{"formula": "LaNi8P2", "sg": "C2/m", "xc": "DFT-r2SCAN", "ε′(633 nm)": -5.4, "imaginary part of the dielectric function at 633 nm": 20}
{"formula": "Ta5Nb4Mo", "sg": "P4/mmm", "xc": "DFT-r2SCAN", "ε′(633 nm)": -2.8, "imaginary part of the dielectric function at 633 nm": 14}
{"formula": "La8Ga2Ge", "sg": "C2/m", "xc": "DFT-r2SCAN", "ε′(633 nm)": -6.6, "imaginary part of the dielectric function at 633 nm": 26}
{"formula": "CaLaPt5Ge2", "sg": "P4/mmm", "xc": "DFT-r2SCAN", "ε′(633 nm)": -7.4, "imaginary part of the dielectric function at 633 nm": 28}
{"formula": "Mg4NiPd2", "sg": "R-3m", "xc": "DFT-r2SCAN", "ε′(633 nm)": -9.9, "imaginary part of the dielectric function at 633 nm": 13}
{"formula": "La2ZnAl3", "sg": "P6_3/mmc", "xc": "DFT-r2SCAN", "ε′(633 nm)": -0.93, "imaginary part of the dielectric function at 633 nm": 28}
{"formula": "Sr2Pd6ZnB", "sg": "R-3m", "xc": "DFT-r2SCAN", "ε′(633 nm)": -0.71, "imaginary part of the dielectric function at 633 nm": 24}
{"formula": "TiTaN2", "sg": "P4/mmm", "xc": "DFT-r2SCAN", "ε′(633 nm)": -20, "imaginary part of the dielectric function at 633 nm": 4.0}
{"formula": "infinite-layer NdNiO2", "xc": "r2SCAN+U", "ε′(633 nm)": 4.9, "imaginary part of the dielectric function at 633 nm": 1.8}
{"formula": "SrAu3Al2", "sg": "Cmcm", "xc": "DFT-r2SCAN", "ε′(633 nm)": -2.7, "imaginary part of the dielectric function at 633 nm": 15}
{"formula": "NbPd8", "sg": "I4/mmm", "xc": "DFT-r2SCAN", "ε′(633 nm)": -4.8, "imaginary part of the dielectric function at 633 nm": 32}
{"formula": "Sr2CaAgN", "sg": "P4/mmm", "xc": "r2SCAN+rVV10", "ε′(633 nm)": 2.7, "imaginary part of the dielectric function at 633 nm": 3.8}
{"formula": "Zr5Sn3Si", "sg": "P6_3/mcm", "xc": "DFT-r2SCAN", "ε′(633 nm)": 5.9, "imaginary part of the dielectric function at 633 nm": 23}
{"formula": "CaPd2Ge2", "sg": "P4/nmm", "xc": "DFT-r2SCAN", "ε′(633 nm)": -12, "imaginary part of the dielectric function at 633 nm": 11}
{"formula": "TiTa5", "sg": "P2_1/m", "xc": "DFT-r2SCAN", "ε′(633 nm)": -5.3, "imaginary part of the dielectric function at 633 nm": 6.7}
{"formula": "RhAg4Zn5", "sg": "P4/mmm", "xc": "DFT-r2SCAN", "ε′(633 nm)": -15, "imaginary part of the dielectric function at 633 nm": 8.4}